DFT results

Mg4TaNbN6 (No. 8), +1.6% equibiaxial strain in (100)
functional: HSE06 hybrid DFT
calculated band gap: 3.9 eV

MgSc2Te4 (No. 166)
functional: rVV10
elastic constant C13: 16.94 GPa
elastic constant C33: 52.93 GPa
elastic constant C44: 14.39 GPa
Poisson's ratio (Hill average): 0.254

Be2SnGeP4 (I-4)
functional: DFT (PBEsol)
volume: 18 Å³ per atom

Ga3AlPBi3 (No. 25)
functional: HSEsol+SOC
density of states within about 0.4 eV of the Fermi level: 0.052 states/eV per atom

Heusler Co2MnSb
functional: DFT (PBEsol)
lowest optical phonon at the zone centre (negative if imaginary): 198.9 cm⁻¹

Sn3STe2 (No. 8)
functional: r2SCAN meta-GGA
volume: 31 Å³ per atom

beryllia (No. 176), pressurized to 4.5 GPa
functional: r2SCAN meta-GGA
change in volume: -2.397 %

SrNiSO6 (No. 149)
functional: MACE-MPA-0 (machine-learned potential)
remark: without LO-TO splitting
highest zone-center phonon: 705 cm⁻¹